{"compound": "gaseous VH2", "system": "name: vanadium dihydride", "method": "r²SCAN-D4//ωB97X-D3(BJ)", "remark": "not checked against measurements; this method's vertical and adiabatic electronic energies are in an impossible order, so at least one is poor", "electron affinity (vertical) [eV]": 0.82, "electron affinity (adiabatic) [eV]": 0.76}
{"compound": "GaSe-like InS monolayer supported on a polar α-In₂Se₃-like In₂S₃ monolayer", "system": "1×1/1×1, polar layer adapted to the lattice by strain, P toward GaSe-type InS, stacked on the fourfold-metal face", "method": "HSE06 on r²SCAN+rVV10 geometries", "remark": "not checked against measurements", "theoretical E_gap [eV]": 1.73}
{"compound": "the gas-phase dissociative ionization e⁻ + LaCl3(CO) → LaCl2(CO) + Cl⁺ + 2 e⁻", "method": "ωB97M-V//ωB97X-D3(BJ)", "remark": "not checked against measurements", "0 K thermochemical threshold energy [eV]": 17.98}
{"compound": "triniobium aluminide", "space_group": "Pm3̄n", "system": "randomly distributed substitutional Nb on Al sites, 6.2 defects per 100 lattice sites, i.e. 25% of the Al sublattice", "method": "DFT (PBEsol)", "minimum Al–Al nearest-neighbor distance [Å]": 4.43, "shortest Al–Nb distance [Å]": 2.86, "minimum Nb–Nb nearest-neighbor distance [Å]": 2.56}